{"compound": "Si3H8 adsorbed on the N(CH3)2-precovered Si-terminated TaSi2(10-12) surface (3.9 N(CH3)2/nm²)", "system": "supercell area of 1.53 nm²", "method": "r²SCAN+rVV10//rev-vdW-DF2", "remark": "the same calculation in rev-vdW-DF2 missed its lab check on clean surfaces; an adsorbed state may be short-lived; it may split as it lands", "adsorption energy (negative values indicate binding) [eV]": -0.45}
{"compound": "TMS-functionalized α-cristobalite SiO2(101) with 2.4 O-TMS and 2.4 OH per nm²", "system": "C atom (in a molecule with no bond to the surface; bonded to 3 H and C; one of 2 alike) of intact adsorbed ZnEt2, areal coverage of 0.61 per square nanometer", "method": "r²SCAN on r²SCAN+rVV10 geometries", "remark": "one of several forms of this termination", "Q_Bader of C (ground state) [e]": 0.05, "Bader charge of C with the core hole (hole charge included) [e]": -1.09, "number of electrons gained by the adsorbate on core-hole formation from Bader analysis, which overestimates the charge transfer": 0.08}
{"compound": "reaction Hf(NH2)Cp2Cl2* → HfCp2(NH)Cl2* + H* on Hf/N-terminated HfN(100)", "method": "harmonic transition-state theory on rev-vdW-DF2", "remark": "this method missed its lab check on barriers; an adsorbate's ring lies on the surface, and has nearly left its metal", "log10 of the forward rate constant in s⁻¹ at 200 °C": 4.5, "log10 of the forward rate constant in s⁻¹ at 300 °C": 5.9, "log10 of the forward rate constant in s⁻¹ at 400 °C": 6.9}
{"compound": "RuCp2 adsorbed on bare Au(111)", "system": "coverage 0.86 per nm², intact", "method": "rev-vdW-DF2", "remark": "the same calculation in r2SCAN+rVV10 missed its lab check; the real surface's reconstruction is left out", "E_ads (negative for stable adsorption) [eV]": -0.60}